AlB2-type ScZn2, elements: metals; r²SCAN; minimum site-exchange energy of two unlike atoms 2.31 eV
Ni16Si7V6 G-phase, elements: metals; r²SCAN; minimum site-exchange energy of two unlike atoms 1.54 eV
RhSbZr (Pnma, #62), elements: metals; r²SCAN; minimum site-exchange energy of two unlike atoms 3.68 eV
LaMg2P2 (P-3m1, #164); r²SCAN; minimum site-exchange energy of two unlike atoms 3.03 eV